DFT results

1. Sc₃Mg in P4/mmm, #123: r²SCAN PDOS(EF) of scandium 3d orbitals per eV per atom of Sc 0.73
2. CaAg2SnSe4 in Imma: r²SCAN PDOS(EF) of silver 4d orbitals per eV per atom of Ag 0.31, PDOS(EF) of calcium 3d orbitals per eV per atom of Ca 0.13, PDOS(EF) of tin 5s orbitals per eV per atom of Sn 0.11, PDOS(EF) of tin 5p orbitals per eV per atom of Sn 0.028, PDOS(EF) of selenium 4p orbitals per eV per atom of Se 0.55
3. PdCuZn in I4mm, #107: r²SCAN PDOS(EF) of palladium 4d orbitals per eV per atom of Pd 0.31, PDOS(EF) of copper 3d orbitals per eV per atom of Cu 0.090, PDOS(EF) of zinc 3d orbitals per eV per atom of Zn 0.008
4. C15 titanium diberyllide: r²SCAN PDOS(EF) of titanium 3d orbitals per eV per atom of Ti 0.64
5. Mg₃Zn₇Al₂ in R3̄m, #166: r²SCAN PDOS(EF) of zinc 3d orbitals per eV per atom of Zn 0.008, PDOS(EF) of aluminum 3p orbitals per eV per atom of Al 0.24
6. Sc6Ni5Ag in Cmmm: r²SCAN PDOS(EF) of scandium 3d orbitals per eV per atom of Sc 0.60, PDOS(EF) of nickel 3d orbitals per eV per atom of Ni 0.46, PDOS(EF) of silver 4d orbitals per eV per atom of Ag 0.075
7. Pd₄Ag₃Ga in I4/mmm, #139: r²SCAN PDOS(EF) of palladium 4d orbitals per eV per atom of Pd 0.16, PDOS(EF) of silver 4d orbitals per eV per atom of Ag 0.053, PDOS(EF) of gallium 4s orbitals per eV per atom of Ga 0.079, PDOS(EF) of gallium 4p orbitals per eV per atom of Ga 0.33
8. La₂Mg₄RuIr in Amm2, #38: r²SCAN PDOS(EF) of lanthanum 5d orbitals per eV per atom of La 1.04, PDOS(EF) of lanthanum 4f orbitals per eV per atom of La 0.14, PDOS(EF) of ruthenium 4d orbitals per eV per atom of Ru 0.81, PDOS(EF) of iridium 5d orbitals per eV per atom of Ir 0.56